Computed values

## Sc2RuIr, (110) film, about 9 Å thick
r²SCAN results
density of states within about 0.2 eV of the Fermi energy: 0.778 states/eV per atom